Simulation summary

(30-32)/(30-32) symmetric tilt interface with common [1-210] axis between two grains of hcp Ti
functional: r²SCAN
remark: not checked against measurements; r2SCAN puts another bulk phase lower; may depend on the cell's size
separation work: 3.50 J/m2

P42/nmc tetragonal Hf0.5Zr0.5O2, Al on 12.5% of cation sites, compensating O vacancies on 3.12% of O sites, clamped to the polar phase's (111) plane at -2% biaxial strain, in its own lowest orientation, one quasi-random Hf14Zr14Al4O62 cell
functional: GGA-PBEsol
remark: the same calculation in r2SCAN+rVV10 missed its lab check; the tetragonal cell is distorted, and is tetragonal only on average
mean static dielectric constant at fixed strain: 25.8
static εzz at fixed strain, z along the film normal and the fourfold axis at about 55° to z: 25.9
smallest principal component of the clamped static dielectric tensor: 21.4
intermediate principal static dielectric constant at constant strain: 25.4
highest principal static relative permittivity at constant strain: 30.7

reaction Rh(Me-amd)(CO)2* → Rh(CH3NC(CH3)NCH2)(CO)2* + H* on Rh(111), Me-amd: N,N'-dimethylacetamidinate
functional: RPBE//rev-vdW-DF2
remark: this method puts whole depositions too far uphill; a bond is so stretched that an adsorbate may be little more than its pieces; a ligand is bound by another atom than usual
reaction energy with each species adsorbed separately: 0.11 eV

the gas-phase dissociative electron attachment e⁻ + ZrCl4(thf) → ZrCl3(thf) + Cl⁻, thf: tetrahydrofuran
functional: r²SCAN-D4//ωB97X-D3(BJ)
remark: not checked against measurements
thermochemical onset at 0 K: 1.23 eV

a-InGaZnO (In:Ga:Zn = 1:2:1), O vacancy (charge +1; the missing O was bonded to 1 In, 2 Ga and 1 Zn; nearest metals Ga at 1.9 Å, Zn at 2.0 Å, In at 2.3 Å, Ga at 2.5 Å and Ga at 3.1 Å)
functional: HSE
remark: not checked against measurements; a learned potential made the glass
ΔE vs. the mean of the q+1 and q−1 charge states (state q never stable if ΔE > 0): 1.76 eV

tricarbonyl(1,3-cyclohexadiene)ruthenium adsorbed on Mo(110), with half a layer of O in threefold hollows (2×1), coverage 0.89 per nm², intact
functional: r²SCAN+rVV10
remark: at best metastable, as a reacted form is lower in r2SCAN+rVV10
shortest C(adsorbate)-Mo(surface) bond length: 2.24 Å
shortest O(adsorbate)-Mo(surface) bond length: 2.16 Å
largest change in C-O bond length on adsorption: 0.173 Å
largest change in Ru-C bond length on adsorption: 0.106 Å
largest adsorption-induced change in C-C bond length: -0.030 Å

gaseous IrCp(PF3), name: (cyclopentadienyl)(trifluorophosphine)iridium
functional: binary-encounter-Bethe (BEB) theory on Hartree-Fock orbitals with an ωB97M-V threshold
remark: not checked against measurements; Hartree-Fock's electronic state may differ from DFT's; a ground state's spin is unsure
Maxwellian EII rate coefficient at kT_e = 2 eV: 9e-16 m³/s
Maxwellian EII rate coefficient at kT_e = 3 eV: 5.4e-15 m³/s
Maxwellian EII rate coefficient at kT_e = 5 eV: 2.9e-14 m³/s
Maxwellian EII rate coefficient at kT_e = 10 eV: 1.4e-13 m³/s

gas-phase reaction PbCl3 → PbCl2 + Cl
functional: r²SCAN-D4//PBE0-D3(BJ)
bond dissociation enthalpy, ΔH_298: 126.7 kJ mol⁻¹

interstitial H near the Si4O5N2/Si(001) interface, 0.1 Å into the Si from interface 1, bonded to 1 N at charge +1, bonded to 1 Si at charge -1
functional: HISS
remark: one site in one model; the same calculation in HSE06 missed its lab check
+1/-1 CTL with respect to the VBM of Si: 1.34 eV

H_O in low-density a-InGaZnO4 (5.24 g/cm³), mean over sites
functional: HSE06 (relaxed in HSE06)
remark: a learned potential made the glass; not checked against measurements
smallest single-jump barrier for metal-bonded H to form a hydroxyl group, charge state +1: 1.35 eV
minimum one-step diffusion barrier for H hopping between metal neighbors in the +1 charge state: 1.31 eV

amorphous TiO2 with 4.1 OH per nm², reaction O-H* + Ru(tmm)(CO)3 → O-Ru(CO)3(tmm·H)* (Ru(tmm)(CO)3 = tricarbonyl(trimethylenemethane)ruthenium) at a full inhibitor layer of butylphosphonic acid (bound by BuPO3H2 + OH* → PC4H10O3* + H2O; 3.4 per nm²), 1.46 nm² cell, gas at 10 Pa
functional: transition-state theory on optB88-vdW//r²SCAN+rVV10
remark: not checked against measurements; from a constrained structure, not a true saddle; one patch of a glass that a learned potential made; the final products' energy is unknown; with estimated vibrations
log10 of the net turnover frequency in s⁻¹ at 150 °C, neglecting competing reactions: -62.9
log10 of the net turnover frequency in s⁻¹ at 250 °C, neglecting competing reactions: -51.1
log10 of the net turnover frequency in s⁻¹ at 350 °C, neglecting competing reactions: -43.0

monoanion [Ta(O2)2(OH)2(H2O)]⁻ in water solution, distorted pentagonal bipyramidal, singlet, ligand bound by 4 O; ligand, in any protonation state: peroxide
functional: B3LYP-D4/C-PCM with no outer waters
distance from Ta to the nearest O donor atom of the ligand: 1.994 Å
longest bond length from Ta to the ligand's O: 2.015 Å
shortest Ta–O(hydroxo) bond distance: 1.936 Å
largest Ta–O(hydroxido) bond distance: 1.997 Å
Ta–O(water) bond distance: 2.343 Å

reaction Mo(cyclo[CCHCHCHCHCH])(C6H6)* → Mo(C6H6)* + cyclo[CCHCHCHCHCH]* on Si-terminated hexagonal MoSi2(10-11)
functional: RPBE//rev-vdW-DF2
remark: the top lies below the separated reactants or products
ETS − EIS, with the adsorbed reactant as initial state: -0.02 eV

gaseous SeO2(OH), name: hydroxodioxoselenium
functional: ωB97M-V//ωB97X-D3(BJ)
O(2p) character of the attached electron's orbital at the anion's equilibrium geometry: 74 %
Se(4p) character of the attached electron's orbital at the anion's equilibrium geometry: 11 %
Se(4s) character of the attached electron's orbital at the anion's equilibrium geometry: 9 %
weight of the relaxed anion's excess-electron orbital outside the span of the occupied free-atom shells: 4 %
RMS radius of the excess-electron orbital in the relaxed anion: 1.7 Å

α-cristobalite SiO2(101) surface with 4.9 single silanol groups per nm², Si atom (in C8H11O2Si; bonded to 2 O and C, and to O of the surface) of the adsorbed product of the step O-H* + SiPh(OMe)3 → O-SiPh(OMe)2* + MeOH, coverage 0.61 per nm²
functional: r²SCAN+rVV10
remark: the product may have lower forms
internuclear distance of the silicon-oxygen bond: 1.64 Å
internuclear distance of the silicon-carbon bond: 1.84 Å
interatomic distance of the Si-O bond (adsorbate to substrate): 1.61 Å
height z (z = 0 at the top heavy atom of the adsorbate-free surface): 1.2 Å

the reaction COH* → OH* + C* on W(110)
functional: optB88-vdW//rev-vdW-DF2
remark: the same calculation in rev-vdW-DF2 missed its lab check
ETS − EIS, with the adsorbed reactant as initial state: 0.70 eV

MoP (molybdenum phosphide) (P-6m2, No. 187), free-standing 1.11 nm thick (0001) film, 7 atomic layers, both faces P-terminated, 300 K, current along [11-20]
functional: PBEsol + non-self-consistent spin-orbit coupling on rescaled r²SCAN geometries
remark: not checked against measurements; very sensitive to the Fermi level
G_ball/W (ΔEF = -0.2 eV): 8.31 G₀/nm
G_ball/W (ΔEF = -0.1 eV): 4.80 G₀/nm
G_ball/W (ΔEF = +0.1 eV): 6.18 G₀/nm
G_ball/W (ΔEF = +0.2 eV): 8.82 G₀/nm

a-InGaZnO (In:Ga:Zn = 5:1:6), O atom (bonded to 1 Ga and 3 Zn; to 1 Ga and 2 Zn without the defect; 3.95 Å from the defect) at interstitial H (charge -1; as a hydroxyl; nearest metals Zn at 2.4 Å, Zn at 2.5 Å, Zn at 2.5 Å, Ga at 2.7 Å and In at 2.8 Å)
functional: LAK on r²SCAN geometries
remark: such values missed their lab check; a learned potential made the glass; it may ionize in a larger cell; metals trap two of the electrons, and in HSE06 such forms are almost never as stable as charge +1; includes a lasting rearrangement of the glass; the sign means little, as η is near 1
¹⁷O quadrupolar coupling constant C_Q: -1.53 MHz

a-InGaZnO (In:Ga:Zn = 4:2:3), In atom (with a share of the trapped electrons; neighbours O at 2.16, 2.18, 2.25 and 2.38 Å; nearest metal Zn at 2.70 Å; 5.1 Å from the defect) at interstitial H (charge -1; as a hydroxyl; nearest metals In at 2.4 Å, In at 2.5 Å, Ga at 2.9 Å, Ga at 2.9 Å and In at 3.1 Å)
functional: LAK on r²SCAN geometries
remark: such values missed their lab check, which had only other elements; a learned potential made the glass; it may ionize in a larger cell; metals trap two of the electrons, and in HSE06 such forms are almost never as stable as charge +1; includes a lasting rearrangement of the glass
¹¹⁵In C_Q: -214 MHz
asymmetry parameter η of the electric field gradient tensor: 0.20

a-InGaZnO (In:Ga:Zn = 10:1:1), Zn atom (bonded to 4 O; to 5 O without the defect; 2.56 Å from the defect) at an O vacancy holding two H (charge +2; as one H on metal and a hydroxyl; the missing O was bonded to 3 In and 1 Zn; nearest metals In at 1.9 Å, In at 2.3 Å, Zn at 2.6 Å, In at 2.8 Å and In at 3.4 Å)
functional: LAK on r²SCAN geometries
remark: such values missed their lab check; a learned potential made the glass
C_Q(⁶⁷Zn): 38.9 MHz

rock salt AlN with Ca on 16.7% of the cation sites and Ta on 8.33% of the cation sites, stress-free, one quasi-random Al36Ca8Ta4N48 cell
functional: GGA-PBEsol
remark: not checked against measurements
unit-cell edge length a: 4.246 Å

fluorine incorporated in place of oxygen in an amorphous In-Ga-O network (In-to-Ga ratio of 3 to 1), at an O site originally bonded to In at 2.15 Å, In at 2.16 Å, In at 2.17 Å, In at 2.21 Å, Fermi level at the conduction band minimum, against ½F2 and ½O2
functional: HSE
remark: a learned potential made the glass; not checked against measurements; one site in one model
charged-state formation energy (q = +1): -0.63 eV

aqueous [MoF3(H2O)3] complex, octahedral, quartet
functional: B3LYP-D4/C-PCM with no outer waters
bond distance d(O–H) for the H with the most positive atomic charge: 0.972 Å
zero point energy EZP: 207.0 kJ mol⁻¹
number of atoms coordinated to Mo: 6

CHNH2* → NH2* + CH* on Al/Ni-terminated NiAl(110)
functional: optB88-vdW//rev-vdW-DF2
remark: the same calculation in rev-vdW-DF2 missed its lab check
ETS − EIS, with the adsorbed reactant as initial state: 0.92 eV